Calculated properties

At the PBEsol level, Ni7Si4 [P-6m2, #187] (biaxially strained by -0.5% in the (0001) plane) shows a theoretical bandgap of 0.00 eV. At the PBE+U level, Rb5Fe2NiO6 [I-42d, #122] shows a magnetic moment per atom of 0.36 μB/atom. According to PBEsol, CdZnGa4O8 [F-43m, #216] (ε_[110] = +1.2%, uniaxial) has a density of 6.292 g/cm^3, a mean NN distance of 2.002 angstrom, a shortest center-to-vertex distance in the Ga coordination polyhedron of 1.980 angstrom, a longest Ga–neighbour distance in the first coordination sphere of 2.042 angstrom and an average lateral strain of -0.395 %. At the PBE level, RuCoIrSi6 [I4mm, #107] shows an average volume per atom of 14.7 A^3/atom. According to PBE+D3, Li3Pb [Fm-3m, #225] (at the lattice parameters of Li3Ga) has a C44 of 46.70 GPa, a Poisson's ratio (Hill) of 0.272, a polycrystalline longitudinal sound velocity of 3.792 km/s, a polycrystalline shear wave velocity of 2.123 km/s and an elastic Debye temperature θD of 282.8 K. According to PBE, AlBN2 [P3m1, #156] (biaxially strained by -1.2% in the (0001) plane) has a ΔE vs. the undeformed cell of 4.209 meV/atom and an average in-plane normal stress (+ tensile, − compressive) of -6.755 GPa. At the PBE level, HfNi2Si2 [I4/mmm, #139] (biaxially strained by +2.4% in the (001) plane) shows an average volume per atom of 13.9 A^3/atom. At the LDA level, 1T-tantalum disulphide shows a min. optical phonon freq. at Γ (imag. as negative) of 227.3 1/cm. At the PBE level, In3ScO6 [R-3] (R-3 order with 12% unlike pairs) shows a configurational energy (R3 ordering taken as zero) of -6.263 meV/atom. At the PBEsol level, wurtzite gallium mononitride [P63mc, #186] (biaxially strained by +2% in the (0001) plane) shows a lattice constant a of 3.245 angstrom, a unit-cell parameter c of 5.135 angstrom, a density of 5.938 g/cm^3, a mean NN distance of 1.958 angstrom, a shortest center-to-vertex distance in the Ga coordination polyhedron of 1.958 angstrom and a longest Ga–neighbour distance in the first coordination sphere of 1.970 angstrom. As measured, GaN (wurtzite, P63mc) has a = 3.189, c = 5.186 Å (single crystal, 5e+19 carriers per cm³, 298 K, high-pressure grown platelets). As measured, unstrained GaN (hexagonal, P63mc) has a density of 6.07 g/cm³. According to PBEsol, Hf3TaTi4Si8 [Pm, #6] has a ΔHf of -0.82 eV atom⁻¹. According to r²SCAN+rVV10, GaBNP [P3m1] (at 4 GPa) has a ΔV/V0 of -6.738 %. According to r²SCAN+D3(BJ), CdSnO2 [P4/nmm, #129] has a ΔHf of -1.16 eV atom⁻¹. At the PBE level, GaZn [P-6m2, #187] (at the lattice parameters of CdZn) shows a DOS near EF (about ±0.2 eV) of 0.382 states/eV per atom. According to PBE+U, CdNiV3O10 [C2/m, #12] has a magnetic moment per atom of 0.07 μB/atom. According to r2SCAN, In3AlP3As [P3m1, #156] (ε_[0001] = +0.75%, uniaxial) has a theoretical smallest direct gap of 0.992 eV.